Calculated properties

NH4WO3 [P-4m2] by r2SCAN -> V/N 7 A^3/atom
Al1 La3 Te6 [No. 36], temperature: 900, bands: hse06, carriers: holes, doping: 19 by phonons at Γ and the response to a field (r²SCAN) -> ε_static as supplied to AMSET 13.9, effective PO phonon energy ħω_PO 20 meV
Ni1 Ru1 Sc2 [No. 225], gap: HSE06, wavelength: 365, period: 100, width: 30, height: 150 by r²SCAN, with independent particles -> film refractive index at 365 nm 3.37, extinction coefficient κ of the film at a wavelength of 365 nm 2.07
clausthalite (lead monoselenide) by HSE06 with spin-orbit coupling where it matters, over all directions -> electron band mass 0.07 m0 [expt.: electron mass 0.07 m_e (300 K)]